{"compound": "β-Ga2O3", "space_group": "C2/m", "system": "Au on Ga's site, charge -1, spin 1/2, on the Ga site with 6 O at a mean 2.00 Å, about C1 symmetry, nucleus: Au with 5 O at 2.09 to 2.42 Å, part of the defect and with the most spin", "method": "PBEsol on HSE06 geometries", "net spin on the atom (in its Voronoi cell) [electrons]": 0.516}
{"compound": "m-hafnia", "system": "lanthanum-for-hafnium substitution complexed with a silicon-for-hafnium substitution, charge 0, spin 1/2, about C1 symmetry, nucleus: La with 7 O at 2.22 to 2.60 Å, part of the defect, 4.41 Å from the atom with the most spin", "method": "hybrid DFT (HSE06)", "remark": "a lower, rearranged state exists", "net spin on the atom (in its Voronoi cell) [electrons]": 0.006, "net s spin on the atom (in its PAW sphere) [electrons]": 0.001, "net p spin on the atom (in its PAW sphere) [electrons]": 0.004, "net f spin on the atom (in its PAW sphere) [electrons]": 0.001}
{"compound": "hexagonal La2O3", "space_group": "P-3m1", "system": "F on O's site next to a vacancy of O, charge -3, spin 1, on the O site with 6 La at a mean 2.73 Å and the O site with 4 La at a mean 2.39 Å, about C1 symmetry, nucleus: La with 6 O at 2.41 to 2.94 Å, 3.71 Å from the atom with the most spin", "method": "hybrid DFT (HSE06)", "remark": "the ground state is unsure", "net spin on the atom (in its Voronoi cell) [electrons]": 0.109, "net p spin on the atom (in its PAW sphere) [electrons]": 0.005, "net d spin on the atom (in its PAW sphere) [electrons]": 0.042, "net f spin on the atom (in its PAW sphere) [electrons]": 0.006}
{"compound": "rutile titania", "system": "magnesium-for-titanium substitution complexed with a vacant oxygen site, charge -1, spin 1/2, about C1 symmetry, nucleus: O with 2 Ti at 1.83 to 1.97 Å and 1 Mg at 1.97 Å, 1.97 Å from the atom with the most spin", "method": "r²SCAN on HSE06 geometries", "net spin on the atom (in its Voronoi cell) [electrons]": -0.007}
{"compound": "h-boron nitride", "space_group": "P6_3/mmc", "system": "carbon-for-boron substitution complexed with a carbon-for-nitrogen substitution, at the measured lattice, charge +1, spin 1/2, about C2v symmetry, nucleus: C with 1 C at 1.43 Å and 2 B at 1.54 Å, part of the defect and with the most spin", "method": "r²SCAN on HSE06 geometries", "net spin on the atom (in its Voronoi cell) [electrons]": 0.503}
{"compound": "alpha-quartz SiO2", "space_group": "P3221", "system": "Mg on Si's site next to interstitial K, charge 0, spin 1/2, about C1 symmetry, nucleus: Si with 4 O at 1.59 to 1.66 Å, 3.65 Å from the atom with the most spin", "method": "hybrid DFT (HSE06)", "remark": "HSE06, which gave the structure, may spread the hole too far", "net spin on the atom (in its Voronoi cell) [electrons]": 0.006, "net s spin on the atom (in its PAW sphere) [electrons]": -0.001, "net p spin on the atom (in its PAW sphere) [electrons]": 0.001, "net d spin on the atom (in its PAW sphere) [electrons]": 0.004}
{"compound": "monoclinic zirconium dioxide", "system": "sulfur-for-oxygen substitution, charge +3, spin 1/2, on the O site with 3 Zr at a mean 2.09 Å, about C1 symmetry, nucleus: S with 1 O at 1.64 Å and 4 Zr at 2.52 to 3.09 Å, part of the defect and with the most spin", "method": "r²SCAN on HSE06 geometries", "remark": "this charge is never the stable one", "net spin on the atom (in its Voronoi cell) [electrons]": 0.509}
{"compound": "MgO", "space_group": "Fm-3m", "system": "Rh on Mg's site, charge +2, spin 1/2, about D4h symmetry, nucleus: Rh with 6 O at 1.99 to 2.04 Å, part of the defect and with the most spin", "method": "PBEsol on HSE06 geometries", "net spin on the atom (in its Voronoi cell) [electrons]": 0.591}
{"compound": "3C-silicon carbide", "space_group": "F-43m", "system": "gold-for-silicon substitution, 3C polytype, charge +2, spin 1/2, about C3v symmetry, nucleus: Si with 4 C at 1.87 to 1.88 Å, 5.03 Å from the atom with the most spin, mean of 3 alike", "method": "hybrid DFT (HSE06)", "net spin on the atom (in its Voronoi cell) [electrons]": 0.012, "net p spin on the atom (in its PAW sphere) [electrons]": 0.002, "net d spin on the atom (in its PAW sphere) [electrons]": 0.004}
{"compound": "rutile stannic oxide", "space_group": "P4_2/mnm", "system": "zinc-for-tin substitution complexed with a vacant oxygen site, charge +1, spin 1/2, about Cs symmetry, nucleus: Sn with 6 O at 2.04 to 2.08 Å, 4.77 Å from the atom with the most spin, mean of 2 alike", "method": "DD-PBE0 on HSE06 geometries", "net spin on the atom (in its Voronoi cell) [electrons]": 0.000}
{"compound": "sinoite (disilicon dinitride oxide)", "system": "aluminum-for-silicon substitution complexed with an oxygen-on-nitrogen antisite defect, charge -1, spin 1/2, about C1 symmetry, nucleus: Al with 2 O at 1.71 to 1.74 Å and 2 N at 1.83 to 1.84 Å, part of the defect, 3.65 Å from the atom with the most spin", "method": "r²SCAN on HSE06 geometries", "remark": "this charge is never the stable one", "net spin on the atom (in its Voronoi cell) [electrons]": 0.000}
{"compound": "cubic diamond (carbon)", "system": "substitutional magnesium impurity complexed with a substitutional tin impurity, charge -1, spin 1/2, about C1 symmetry, nucleus: C with 4 C at 1.45 to 1.65 Å and 1 Mg at 1.84 Å, 3.07 Å from the atom with the most spin", "method": "r²SCAN on HSE06 geometries", "net spin on the atom (in its Voronoi cell) [electrons]": 0.009}
{"compound": "zinc-blende GaAs", "space_group": "F-43m", "system": "As on Ga's site next to a vacancy of Ga, charge 0, spin 1/2, about C1 symmetry, nucleus: As with 4 Ga at 2.45 to 2.47 Å, 4.05 Å from the atom with the most spin", "method": "DD-PBE0 on HSE06 geometries", "remark": "probably depends on the cell's size", "net spin on the atom (in its Voronoi cell) [electrons]": 0.039}
{"compound": "ordered Hf0.5Zr0.5O2", "space_group": "Pc", "system": "tantalum-for-hafnium substitution complexed with a vacant oxygen site, polar orthorhombic phase, Hf and Zr in alternate (001) planes, charge -2, spin 1/2, on the O site with 1 Hf and 2 Zr at a mean 2.11 Å, about C1 symmetry, nucleus: Zr with 6 O at 2.16 to 2.46 Å and 1 Ta at 2.83 Å, 2.83 Å from the atom with the most spin", "method": "PBEsol on HSE06 geometries", "net spin on the atom (in its Voronoi cell) [electrons]": 0.126}
{"compound": "zinc-blende InP", "space_group": "F-43m", "system": "C on P's site next to a vacancy of P, charge +1, spin 1/2, about Cs symmetry, nucleus: In with 4 P at 2.55 to 2.59 Å, 4.11 Å from the atom with the most spin, mean of 2 alike", "method": "hybrid DFT (HSE06)", "remark": "this charge is never the stable one", "net spin on the atom (in its Voronoi cell) [electrons]": 0.009, "net s spin on the atom (in its PAW sphere) [electrons]": 0.002, "net p spin on the atom (in its PAW sphere) [electrons]": 0.005, "net d spin on the atom (in its PAW sphere) [electrons]": 0.002}
{"compound": "Ge (germanium)", "system": "substitutional gold impurity, at the measured lattice, charge -2, spin 1/2, about Cs symmetry, nucleus: Ge with 4 Ge at 2.45 to 2.46 Å, 6.03 Å from the atom with the most spin, mean of 2 alike", "method": "DD-PBE0 on HSE06 geometries", "remark": "sensitive to the k-mesh", "net spin on the atom (in its Voronoi cell) [electrons]": 0.035}
{"compound": "diamond cubic Si", "space_group": "Fd-3m", "system": "S on Si's site next to Zn on Si's site, charge +1, spin 1/2, about Cs symmetry, nucleus: Si with 3 Si at 2.32 to 2.36 Å and 1 Zn at 2.41 Å, with the most spin, mean of 2 alike", "method": "r²SCAN on HSE06 geometries", "remark": "probably depends on the cell's size", "net spin on the atom (in its Voronoi cell) [electrons]": 0.118}
{"compound": "GaP (gallium(III) phosphide)", "system": "oxygen-for-phosphorus substitution complexed with a vacant gallium site, charge 0, spin 1, about C3v symmetry, nucleus: Ga with 4 P at 2.36 to 2.39 Å, 2.36 Å from the atom with the most spin, mean of 6 alike", "method": "hybrid DFT (HSE06)", "net spin on the atom (in its Voronoi cell) [electrons]": 0.020, "net s spin on the atom (in its PAW sphere) [electrons]": -0.001, "net p spin on the atom (in its PAW sphere) [electrons]": 0.010, "net d spin on the atom (in its PAW sphere) [electrons]": 0.009}
{"compound": "zinc-blende Si0.5Ge0.5", "system": "niobium-for-silicon substitution, an ordered alloy, charge 0, spin 1/2, about D2d symmetry, nucleus: Ge with 3 Si at 2.39 to 2.40 Å and 1 Nb at 2.54 Å, 2.54 Å from the atom with the most spin, mean of 4 alike", "method": "hybrid DFT (HSE06)", "net spin on the atom (in its Voronoi cell) [electrons]": 0.004, "net s spin on the atom (in its PAW sphere) [electrons]": -0.005, "net p spin on the atom (in its PAW sphere) [electrons]": -0.018, "net d spin on the atom (in its PAW sphere) [electrons]": 0.007}
{"compound": "HfSiO4", "space_group": "I41/amd", "system": "Ti on Hf's site next to a vacancy of Si, charge -3, spin 1/2, about Cs symmetry, nucleus: Ti with 6 O at 1.75 to 2.39 Å, part of the defect, 3.73 Å from the atom with the most spin", "method": "PBEsol on HSE06 geometries", "net spin on the atom (in its Voronoi cell) [electrons]": 0.004}
{"compound": "alpha-aluminum oxide", "space_group": "R-3c", "system": "gallium-for-aluminum substitution complexed with a lanthanum-for-aluminum substitution, charge +1, spin 1/2, about C1 symmetry, nucleus: La with 10 O at 2.14 to 3.04 Å, part of the defect, 4.16 Å from the atom with the most spin", "method": "hybrid DFT (HSE06)", "net spin on the atom (in its Voronoi cell) [electrons]": 0.023, "net s spin on the atom (in its PAW sphere) [electrons]": 0.002, "net p spin on the atom (in its PAW sphere) [electrons]": 0.016, "net d spin on the atom (in its PAW sphere) [electrons]": 0.006, "net f spin on the atom (in its PAW sphere) [electrons]": 0.002}
{"compound": "AlN (aluminum nitride)", "system": "carbon-for-nitrogen substitution complexed with a lithium-for-aluminum substitution, charge 0, spin 1/2, about Cs symmetry, nucleus: N with 4 Al at 1.88 to 1.92 Å, 3.3 Å from the atom with the most spin, mean of 2 alike", "method": "r²SCAN on HSE06 geometries", "remark": "this charge is never the stable one", "net spin on the atom (in its Voronoi cell) [electrons]": 0.034}